With a device simulation on DFT inputs, we obtain for BeO2Zn in P41212 (wavelength: 193, thickness: 1200, diameter: 40, bias: 3, gap: HSE06, bands: semilocal, electron mobility: 186) (remark: with an input set by hand) an electron drift mobility in the photodiode of 186.0 cm²/(V s). With AMSET (on HSE06's bands), we obtain for chalcopyrite MgSb2Sn (wavelength: 850, thickness: 1000, diameter: 20, bias: 1, gap: HSE06, bands: hse06) an electron drift mobility in the photodiode of 4241.3 cm²/(V s) and a mobility μ_p of holes in the photodiode material of 324.0 cm²/(V s). With AMSET (on HSE06's bands), we obtain for Al3BiIn2Sb4 in R3m (wavelength: 940, thickness: 800, diameter: 10, bias: 2.8, gap: HSE06, bands: hse06) an electron drift mobility in the photodiode of 2682.6 cm²/(V s) and a mobility μ_p of holes in the photodiode material of 1277.4 cm²/(V s). With AMSET (on r²SCAN's bands), we obtain for CaN4P2 in P21 (wavelength: 193, thickness: 2000, diameter: 80, bias: 5, gap: HSE06, bands: semilocal) an electron drift mobility in the photodiode of 9.3 cm²/(V s) and a mobility μ_p of holes in the photodiode material of 5.1 cm²/(V s). With a device simulation on DFT inputs, we obtain for As4Si11 in F-43m (wavelength: 850, thickness: 600, diameter: 5, bias: 1.2, gap: HSE06, bands: hse06, electron mobility: 1000, hole mobility: 120) (remark: with an input set by hand) an electron drift mobility in the photodiode of 1000.0 cm²/(V s) and a mobility μ_p of holes in the photodiode material of 120.0 cm²/(V s). With AMSET (on r²SCAN's bands), we obtain for chalcopyrite CdP2Sn in I-42d (wavelength: 670, thickness: 2000, diameter: 20, bias: 3, gap: HSE06, bands: semilocal) an electron drift mobility in the photodiode of 3324.4 cm²/(V s) and a mobility μ_p of holes in the photodiode material of 231.1 cm²/(V s). With AMSET (on r²SCAN's bands), we obtain for Ba2HInO3 in P4/nmm (wavelength: 266, thickness: 1200, diameter: 40, bias: 3, gap: HSE06, bands: semilocal) an electron drift mobility in the photodiode of 19.0 cm²/(V s) and a mobility μ_p of holes in the photodiode material of 16.0 cm²/(V s). With AMSET (on HSE06's bands), we obtain for Al32O47 in C2 (wavelength: 193, thickness: 2000, diameter: 50, bias: 3, gap: HSE06, bands: hse06) an electron drift mobility in the photodiode of 102.6 cm²/(V s) and a mobility μ_p of holes in the photodiode material of 3.8 cm²/(V s). Calculations on CaPbSe4Sr2 in P4/mmm (wavelength: 980, thickness: 1000, diameter: 20, bias: 1, gap: HSE06, bands: hse06) with AMSET (on HSE06's bands) yield an electron drift mobility in the photodiode of 232.0 cm²/(V s) and a mobility μ_p of holes in the photodiode material of 169.4 cm²/(V s). With AMSET (on r²SCAN's bands), we obtain for cadmoindite (CdIn2S4) (wavelength: 355, thickness: 2000, diameter: 50, bias: 3, gap: HSE06, bands: semilocal) an electron drift mobility in the photodiode of 323.2 cm²/(V s) and a mobility μ_p of holes in the photodiode material of 9.0 cm²/(V s). Calculations on SeTe3 in P3121 (wavelength: 940, thickness: 600, diameter: 5, bias: 1.2, gap: HSE06, bands: hse06) with AMSET (on HSE06's bands) yield an electron drift mobility in the photodiode of 1018.7 cm²/(V s) and a mobility μ_p of holes in the photodiode material of 350.4 cm²/(V s). With AMSET (on r²SCAN's bands), we obtain for ZnIn2S4 in P2/m an electron drift mobility in the photodiode of 163.8 cm²/(V s) and a mobility μ_p of holes in the photodiode material of 9.3 cm²/(V s). With AMSET (on r²SCAN's bands), we obtain for double perovskite Ba2InO6Sb (wavelength: 266, thickness: 1200, diameter: 40, bias: 3, gap: HSE06, bands: semilocal) an electron drift mobility in the photodiode of 142.2 cm²/(V s) and a mobility μ_p of holes in the photodiode material of 4.8 cm²/(V s). With AMSET (on HSE06's bands), we obtain for Ca3PbSe4 in Pm-3m (wavelength: 980, thickness: 1000, diameter: 20, bias: 1, gap: HSE06, bands: hse06) an electron drift mobility in the photodiode of 664.5 cm²/(V s) and a mobility μ_p of holes in the photodiode material of 586.9 cm²/(V s). Calculations on Ca2GaIn2O8Sc in C2/m with AMSET (on r²SCAN's bands) yield an electron drift mobility in the photodiode of 153.2 cm²/(V s) and a mobility μ_p of holes in the photodiode material of 4.5 cm²/(V s). With AMSET (on r²SCAN's bands), we obtain for GeHgSe3 in C2221 (wavelength: 470, thickness: 400, diameter: 20, bias: 0.8, gap: HSE06, bands: semilocal) an electron drift mobility in the photodiode of 141.0 cm²/(V s) and a mobility μ_p of holes in the photodiode material of 18.3 cm²/(V s). Calculations on MgN4Ta2 in Cmcm with AMSET (on r²SCAN's bands) yield an electron drift mobility in the photodiode of 109.3 cm²/(V s) and a mobility μ_p of holes in the photodiode material of 197.4 cm²/(V s). Calculations on Al4Bi2InSb3 in I-4m2 with AMSET (on HSE06's bands) yield an electron drift mobility in the photodiode of 1111.1 cm²/(V s) and a mobility μ_p of holes in the photodiode material of 618.9 cm²/(V s). With AMSET (on r²SCAN's bands), we obtain for LaGaGeO5 in Pbam an electron drift mobility in the photodiode of 164.8 cm²/(V s) and a mobility μ_p of holes in the photodiode material of 12.1 cm²/(V s). Calculations on ordered K0.5Na0.5SbO3 in R-3 (wavelength: 248, thickness: 2000, diameter: 50, bias: 3, gap: HSE06, bands: semilocal) with AMSET (on r²SCAN's bands) yield an electron drift mobility in the photodiode of 50.3 cm²/(V s) and a mobility μ_p of holes in the photodiode material of 0.7 cm²/(V s). Calculations on BiAl2Se4 in P4/nnc with AMSET (on r²SCAN's bands) yield an electron drift mobility in the photodiode of 4.3 cm²/(V s) and a mobility μ_p of holes in the photodiode material of 2.8 cm²/(V s). Calculations on tolovkite (IrSbS) in P213 (wavelength: 355, thickness: 2000, diameter: 80, bias: 5, gap: HSE06, bands: semilocal) with AMSET (on r²SCAN's bands) yield an electron drift mobility in the photodiode of 32.5 cm²/(V s) and a mobility μ_p of holes in the photodiode material of 165.0 cm²/(V s). Calculations on zircon-type AsO4Y in I41/amd (wavelength: 193, thickness: 1000, diameter: 30, bias: 2, gap: HSE06, bands: semilocal) with AMSET (on r²SCAN's bands) yield an electron drift mobility in the photodiode of 52.0 cm²/(V s) and a mobility μ_p of holes in the photodiode material of 3.2 cm²/(V s). With AMSET (on r²SCAN's bands), we obtain for hexagonal Al2BaO4 in P63 (wavelength: 193, thickness: 2000, diameter: 50, bias: 3, gap: HSE06, bands: semilocal) (remark: without piezoelectric scattering) an electron drift mobility in the photodiode of 15.6 cm²/(V s) and a mobility μ_p of holes in the photodiode material of 0.4 cm²/(V s). Calculations on O4SnZr in P2/c (wavelength: 193, thickness: 1200, diameter: 40, bias: 3, gap: HSE06, bands: semilocal) with AMSET (on r²SCAN's bands) yield an electron drift mobility in the photodiode of 72.3 cm²/(V s) and a mobility μ_p of holes in the photodiode material of 3.3 cm²/(V s). Calculations on Ga5La3O12 in Ia-3d (wavelength: 213, thickness: 1200, diameter: 40, bias: 3, gap: HSE06, bands: semilocal) with AMSET (on r²SCAN's bands) yield an electron drift mobility in the photodiode of 122.1 cm²/(V s) and a mobility μ_p of holes in the photodiode material of 4.3 cm²/(V s). With AMSET (on HSE06's bands), we obtain for AsGa2GeSb in Imm2 (wavelength: 850, thickness: 800, diameter: 10, bias: 2.8, gap: HSE06, bands: hse06) an electron drift mobility in the photodiode of 3227.9 cm²/(V s) and a mobility μ_p of holes in the photodiode material of 1488.5 cm²/(V s). Calculations on N2O3Zr3 in Cmcm with AMSET (on r²SCAN's bands) yield an electron drift mobility in the photodiode of 67.3 cm²/(V s) and a mobility μ_p of holes in the photodiode material of 57.7 cm²/(V s).